DFT results

Ag1 Cu9 (space group Cmmm), (100) facet, film thickness 7.3 Å by HSE (remark: doubtful: it includes the strain energy of another functional's geometry) -> surface energy 1.3 J/m²
Co1 Mg1 Ru1 Ta1 (space group F-43m), substitutional Ni impurity at the Co site (NiCo), sublattice concentration 1/8 by r²SCAN -> lattice constant a 6.109 Å, mean distance from the doped site to its 8 nearest neighbours 2.656 Å, change in volume per atom 0.220 %
CsCl-type YbIr by HSEsol (remark: doubtful) -> density of states within about 0.2 eV of the Fermi level 1.551 states/eV per atom
hexagonal Pd2Ge (space group P-62m) by LDA -> density of states within about 0.4 eV of the Fermi level 0.233 states/eV per atom
Pb7Se2Te5 (space group P-1), Sn substituting for Pb (site 1 of 4), 1 in 14 by LDA -> calculated widest gap near the Fermi level 0.491 eV, calculated gap between filled and empty levels 0.491 eV
awaruite (Ni3Fe), substitutional Ti impurity at the Fe site (TiFe), x_Ti = 25% by GGA-PBEsol -> density of states within about 0.4 eV of the Fermi level 0.811 states/eV per atom, spin polarisation near the Fermi level -42.40 %, net spin moment of the cell 14.45 μB, largest spin moment on one atom 2.948 μB
Zr2TiS4Se2 (space group Cm) by r²SCAN+D3(BJ) -> lattice constant a 18.85 Å, lattice constant b 3.633 Å, lattice constant c 5.910 Å
Sc5AuAl4 (space group P4/mmm) by PET-OMAD-S (machine-learned potential) -> volume 19 Å³ per atom
MoO3-II (space group P21/m), Bi substituting for Mo, 25% Bi by rMGGAC -> net spin moment of the cell 0.999 μB
In2 Mg1 Rh3 (space group P-3m1), (10-10) facet, film thickness 11.6 Å by HSE03 (remark: doubtful: it includes the strain energy of another functional's geometry) -> surface energy 1.9 J/m²
Se (space group C2221) by PBEsol+D3 -> calculated band gap 0.7 eV; vs experimental value: Se (hexagonal, P3121): band gap 1.74 eV (300 K, direct)
Si2 V2 W1 (space group P4/mbm) by HISS -> density of states within about 0.4 eV of the Fermi level 0.396 states/eV per atom
BaCu (space group R-3m), neutral Ba vacancy, 28-atom cell by r²SCAN (remark: doubtful: the average over energy may be far from the value at the Fermi level itself, and can even change the other way) -> density of states within about 0.4 eV of the Fermi level 0.751 states/eV per atom
Ag4 Hg2 I4 S1 Se1 (space group Cm) by HSE (remark: doubtful: it includes the strain energy of another functional's geometry) -> energy of mixing from Ag2HgSI2 and Ag2HgSeI2 in the Cmc21 structure 0.458 meV/atom
As1 Nb1 O1 Y1 (space group P4/nmm), (100) facet, film thickness 7.9 Å by HISS (remark: doubtful) -> calculated smallest direct gap 0.502 eV
B1 Fe1 (space group Cmcm), substitutional Co impurity at the Fe site (CoFe), sublattice concentration 1/12 by GGA-PBEsol -> density of states within about 0.4 eV of the Fermi level 0.778 states/eV per atom, spin polarisation near the Fermi level -50.42 %, net spin moment of the cell 11.58 μB, largest spin moment on one atom 1.212 μB
RuRh2Pt (space group I-4m2), (100) surface, 5.7 Å film by HSE03 (remark: doubtful: it includes the strain energy of another functional's geometry) -> surface energy 2.7 J/m²
Al2 Hf2 Ni3 Pd1 (space group P-4m2), neutral Ni-on-Hf antisite (NiHf), supercell of 32 atoms by r²SCAN -> mean outward shift of the defect site's first shell of neighbours -0.073 Å, largest shift of a host atom 0.352 Å
stannite-type Cu2ZnGeS4, substitutional vanadium impurity at the Ge site, sublattice concentration 1/4 by HSE (remark: doubtful: it includes the strain energy of another functional's geometry) -> substitution energy -1.4 eV
S1 Te1 W1 (space group R3m), 2D sheet, number of layers: 4 by rVV10 -> calculated smallest direct gap 1.276 eV
Ba3 Po1 Se2 (space group P-3m1) by GGA-PBEsol -> volume 38 Å³ per atom
Cu1 Pt3 (space group R-3m), (11-20) facet, film thickness 8.2 Å by r²SCAN -> surface energy 2.2 J/m²
Al1 Cr1 F6 (space group R-3), (11-20) facet, film thickness 5.0 Å by HSE -> mean distance to the nearest neighbour 1.745 Å, distance between the film's outermost nuclei 5.524 Å, shortest distance between two atoms 1.643 Å
B1 Ga4 N1 P4 (space group Cm), neutral vacant P site (VP) (site 1 of 4), supercell of 30 atoms by r²SCAN -> mean outward shift of the defect site's first shell of neighbours -0.108 Å, largest shift of a host atom 0.450 Å